Computed values

Q: What does rev-vdW-DF2 give for the reaction ZrCpCl2* + Al(CH3)2Cl2* → Zr(CH3)CpCl2* + Al(CH3)Cl2* on Al-terminated D023-ZrAl3(110)?
A: The stretched Al-C bond length in the TS geometry (bond breaking) is 3.54 Å, the r(Zr···C) of the newly forming bond in the transition structure is 2.74 Å, the abs(ν_imag) at the TS, rigid slab is 28 cm⁻¹, the total net Bader charge of the adsorbed species in the TS geometry is -1.24 e and the zero-point energy correction to the forward activation energy is 0.01 eV.